formula & space group & case & theory & remark & average electron effective mass [mₑ] & observed \\
\hline
BiSbTe$_{3}$ & - & two-dimensional (2D) nanosheet & MS2 & - & 0.10 & - \\
SrPbSn2O6 & I-42m & +3% biaxial strain in the (100) plane & PBEsol & - & 0.45 & - \\
indium zirconium chloride In$_{2}$ZrCl$_{6}$ & #148 & - & rev-vdW-DF2 & - & 1.85 & - \\
C$_{18}$H$_{16}$N$_{2}$S$_{4}$ & #2 & - & rVV10 & - & 1.01 & - \\
C$_{2}$H$_{8}$N$_{4}$O$_{3}$ & #14 & at 2 GPa & vdW-DF-C09 & doubtful & 2.32 & - \\
magnesium indium nitride Mg$_{3}$InN$_{3}$ & #194 & - & r2SCAN & doubtful: the gap is so narrow that the bands may be inverted & 0.78 & - \\
tetragonal WO$_{3}$ & #130 & uniaxially strained by +2.4% along [100] & PBEsol & doubtful & 0.24 & unstrained WO3 (P21/c): electron mass = 0.9 m_e (298 K, approximate value) \\
ordered Mg$_{0.4}$Zn$_{0.6}$S & #119 & - & MS1 & - & 0.23 & - \\
sodium bismuth titanium oxide NaBiTi$_{2}$O$_{6}$ & #15 & - & LAK & - & 2.77 & - \\
CaBiSe$_{2}$Br & #12 & +0.75% (001) biaxial strain & PBEsol & - & 0.26 & - \\
C10H16N2S2 & P-1 & at 1 GPa & LDA & doubtful & 2.43 & - \\
lead zirconium oxide PbZrO$_{3}$ & #11 & - & PBEsol & - & 0.57 & - \\
Kr & #194 & - & LDA & - & 0.39 & Kr (solid, Fm-3m): electron mass = 0.5 m_e (from Wannier series of methyl iodide impurity, impurity absorption spectra) \\
Zn$_{2}$HfGeO$_{6}$ & #146 & - & r2SCAN & - & 0.34 & - \\
C6I6 & P21/c & -2.25% biaxial strain in the (001) plane & HSE06+D3 & - & 0.60 & - \\
cubic CaSiO$_{3}$ perovskite & #221 & -2.25% equibiaxial strain in (001), other strain components zero & r2SCAN & - & 0.41 & - \\
ordered In$_{0.2}$Al$_{0.8}$P$_{0.4}$As$_{0.6}$ & #119 & - & optB86b-vdW & doubtful & 0.24 & - \\
Al$_{4}$CO$_{4}$ & #36 & - & LAK & - & 0.40 & - \\
lead cadmium sulfide PbCdS$_{2}$ & #156 & at 0.5 GPa & r2SCAN & - & 0.42 & - \\
Bi$_{2}$Si$_{3}$O$_{9}$ & #176 & at 2 GPa & PBEsol & - & 0.89 & - \\
GeSi$_{5}$ & #13 & +1% (001) biaxial strain & MS2 & - & 0.29 & - \\
alpha-CsReO4 & I41/amd & - & mBJ & - & 4.55 & - \\
MgCdZnHgTe4 & Pmm2 & - & PBEsol+D3(BJ) & - & 0.08 & - \\
Nb2Co2SiGe & P-4m2 & -1.2% uniaxial strain along [001] & r2SCAN & - & 0.24 & - \\
lanthanum lutetium oxide LaLuO$_{3}$ & #156 & - & vdW-DF-C09 & - & 1.12 & - \\
Hf2PtS6 & R-3 & - & LDA & doubtful & 1.15 & - \\
Li3AgI4 & Pc & - & r2SCAN & - & 0.34 & - \\
ordered Hf$_{0.5}$Zr$_{0.5}$Si$_{2}$C$_{3}$ & #8 & +2% (001) biaxial strain & r2SCAN & - & 0.35 & - \\
Ge$_{2}$Bi$_{2}$S$_{2}$Te$_{3}$ & #160 & - & rev-vdW-DF2 & - & 0.22 & - \\
NaTiPO$_{5}$ & #15 & - & r2SCAN & doubtful & 1.78 & - \\
MgZn5Se6 & P3m1 & - & GLLB-SC & - & 0.13 & - \\
lead zinc sulfide PbZnS$_{2}$ & #156 & at 2 GPa & GLLB-SC & - & 0.47 & - \\